wet-etch step in which aqueous H3O⁺ breaks the Si-F bond of Si(SiH3)3-F (a model cluster for silicon previously etched with a halogen) by acid hydrolysis, 4 further explicit waters, etchant at 1 mol/L, associative path / ωB97M-V/SMD//B3LYP-D4 (remark: this method missed its lab check; probably too high, as the hydronium must stay beside the bond) / reactant-complex free energy at 25 °C, referenced to the free reactants 27.0 kJ/mol / ΔG(separated reactants → intermediate adduct) at 25 °C 64.1 kJ/mol / relative free energy of the product complex (PC) at 25 °C, with the sum of the isolated reactants set to zero 48.2 kJ/mol
Si-O bond breaking by the HF/H3O⁺ pair in the water-solvated Si(CH3)(OH)2-OSiH3 cluster model of a low-dielectric-constant organosilicate, 3 further explicit waters, etchant at 1 mol/L, its parts already together, associative path / LC-ωPBE-D3(BJ)/SMD//B3LYP-D4 (remark: this method missed its lab check) / reactant-complex free energy at 25 °C, referenced to the free reactants 25.0 kJ/mol